BaLu2Te4 in Pnma | r2SCAN meta-GGA | high-frequency dielectric constant ε∞: 7.55 | lowest zone-centre optical mode frequency: 31 cm^-1 | highest Γ-point phonon frequency including LO–TO splitting: 168 cm^-1 | lowest polar transverse optical phonon frequency ωTO: 83 cm^-1 | zero-frequency birefringence: 0.245
Ca3Au in Pnma | r2SCAN meta-GGA | formation energy per atom: -0.50 eV per atom
Ba₃As₄ in Fdd2 | Meep, on r2SCAN+rVV10 with the gap of HSE06 | wire-grid polarizer extinction ratio at 365 nm: 20.3 dB | wire-grid transmission for the passed polarisation at 365 nm: 69 %
HfCuGeAs in P4/nmm | r2SCAN meta-GGA | crystallographic density Dx: 9.92 g/cc | E_hull (compound itself excluded from the hull): 15 meV atom⁻¹ | E_coh per atom: 4.83 eV per atom | DOS at EF: 0.13 per eV per atom
Ca₃Al₂O₆ in R3̄m | r2SCAN+rVV10 | net magnetization: 0.00 μB per atom
Sc₃SbTe₃ in I4₁32 | r2SCAN+rVV10 | net magnetization: 0.00 μB per atom
Y₂Ir₃Si(0001) in R3̄m | r2SCAN meta-GGA | workfunction: 2.69 eV
RaZrO₃ in Pm3̄m | r2SCAN with independent particles and HSE06's gap, where absorption reaches 1 per μm (remark: by direct transitions alone, 0.18 eV above the indirect gap) | photon energy at α = 1 × 10⁴ cm⁻¹: 4.87 eV
Mg3Ni2Ga in Fd-3m | r2SCAN meta-GGA | formation energy per atom: -0.30 eV per atom
AlAsO3 in Pnma, temperature: 300 | r2SCAN+rVV10 | lattice thermal conductivity along the most conductive direction at 300 K (BTE, r2SCAN): 6.94 W/(m·K) | isotopically pure average lattice thermal conductivity at 300 K (r2SCAN, BTE): 6.69 W/(m·K) | four-phonon scattering fraction for heat-carrying modes at 300 K from the Boltzmann transport equation with r2SCAN: 4.7 % | MFP below which phonons contribute 50% of κ_lat at 300 K (r²SCAN, BTE): 31.9 nm | lattice contribution to the thermal conductivity along a at 300 K (Boltzmann transport, r2SCAN functional): 6.82 W/(m·K) | lattice thermal cond. κ_latt ∥ b (T = 300 K, r2SCAN, Boltzmann eq.): 6.94 W/(m·K)
Sc5SbSe5 in Cm, spin-orbit: if heavy | Eliashberg theory (on r2SCAN's linear response, with PBEsol's spin-orbit correction) | superconducting critical temperature Tc from the isotropic Eliashberg equations: 0.0 K | Tc (anisotropic Eliashberg, r2SCAN, any SOC correction included): 0.0 K | electron-phonon coupling constant: 0.31 | logarithmic average phonon frequency ω_log in r2SCAN, including any spin-orbit correction: 19.0 meV | Sommerfeld constant from r2SCAN with any spin-orbit coupling correction included: 14.12 mJ/(mol K²) | λ × mean-squared phonon energy from r2SCAN (SOC correction included, if any): 139 meV²
Hf₄TiN₄ in I4/m, wavelength: 633, thickness: 10 | DFT (PBEsol) | CIE 1976 colour parameter b*: 8 | CIE 1976 a,b chroma: 9 | total solar absorptance of a smooth, flat surface: 37 % | visible light transmittance of a film 10 nm thick: 22 % | width of the hyperbolic energy window: 0.00 eV | 633 nm reflectivity contrast between light polarizations: 15 points
SiAsS in P-1 | HSE06, on the structure from r2SCAN+rVV10 | high-frequency dielectric constant (HSE06): 6.46
Mg₂RhAg in P4/mmm | r2SCAN meta-GGA | bulk elastic modulus: 91 GPa
TiMo6Ru in P4/mmm | Meep, on r2SCAN | wire-grid polarizer extinction ratio at 365 nm: 41.3 dB | wire-grid transmission for the passed polarisation at 365 nm: 64 %
AuAsO₄ in C2/c | HSE06 hybrid DFT | lattice thermal conductivity along the most conductive direction at 300 K from the Boltzmann transport equation with HSE06: 13.78 W/(m·K)
Be₂SnGeAs₄ in I4̄ | Boltzmann equation in r2SCAN | ratio of coherence conductivity κc to total lattice thermal conductivity κL at 300 K (BTE with the r2SCAN functional): 0.21 % | ratio of κL in the most conductive direction to that in the least conductive at 300 K (Boltzmann transport, r²SCAN): 1.19 | lowest directional κL at 300 K (r2SCAN, phonon BTE): 26.57 W/(m·K) | mean relative phonon linewidth at 300 K (r2SCAN): 0.3 % | r2SCAN direction-averaged lattice thermal conductivity κL at 300 K: 30.01 W/(m·K)
BaBi₂O₄ in C2/m | Boltzmann equation in r2SCAN+rVV10 (remark: relaxed again to a c axis 11% shorter than its try's) | ratio of coherence conductivity κc to total lattice thermal conductivity κL at 300 K (BTE with the r2SCAN functional): 13.00 % | ratio of κL in the most conductive direction to that in the least conductive at 300 K (Boltzmann transport, r²SCAN): 5.54 | lowest directional κL at 300 K (r2SCAN, phonon BTE): 0.91 W/(m·K) | ⟨Γ/ω⟩ (phonon BTE, r2SCAN, 300 K): 3.60 % | orientation-averaged phonon thermal conductivity at 300 K from r²SCAN Boltzmann transport calculations: 2.43 W/(m·K)
stannite Cu₂CdSiTe₄ in I4̄2m | Boltzmann equation in r2SCAN | ratio of κL in the most conductive direction to that in the least conductive at 300 K (Boltzmann transport, r²SCAN): 1.29 | lowest directional κL at 300 K (r2SCAN, phonon BTE): 4.11 W/(m·K) | ⟨Γ/ω⟩ (phonon BTE, r2SCAN, 300 K): 1.48 % | r2SCAN direction-averaged lattice thermal conductivity κL at 300 K: 4.9 W/(m·K)
Hf₆O(112̄6) in R3̄ | r2SCAN meta-GGA | workfunction: 3.45 eV
V₃Mo in Fm3̄m | r2SCAN meta-GGA | crystallographic density Dx: 7.42 g/cc | E_hull (compound itself excluded from the hull): 14 meV atom⁻¹ | E_coh per atom: 4.98 eV per atom | DOS at EF: 1.31 per eV per atom
B31 RhSi | isotropic Eliashberg theory in r2SCAN | superconducting critical temperature Tc from the isotropic Eliashberg equations: 0.0 K
BeTe in F4̄3m | Boltzmann equation in r2SCAN | ratio of coherence conductivity κc to total lattice thermal conductivity κL at 300 K (BTE with the r2SCAN functional): 0.22 % | ratio of κL in the most conductive direction to that in the least conductive at 300 K (Boltzmann transport, r²SCAN): 1.00 | lowest directional κL at 300 K (r2SCAN, phonon BTE): 77.26 W/(m·K) | ⟨Γ/ω⟩ (phonon BTE, r2SCAN, 300 K): 0.23 % | orientation-averaged phonon thermal conductivity at 300 K from r²SCAN Boltzmann transport calculations: 77.26 W/(m·K) | r²SCAN κl,avg at T = 300 K and grain size d = 20 nm: 8.66 W/(m·K)
schafarzikite-type NiSb₂O₄ | r2SCAN+DMFT at 600 K with no U on the anions | photon energy at which an insulator's DMFT absorption coefficient reaches 5 μm⁻¹: 3.1 eV | solar-weighted absorptance of the 200-nm-thick insulator film from dynamical mean-field theory: 7 % | DMFT-calculated linear absorption coefficient for 633 nm light: 0.0 per μm | reflectance at a wavelength of 633 nm from dynamical mean-field theory: 16 % | paramagnetic-phase gap from DMFT optics: 2.5 eV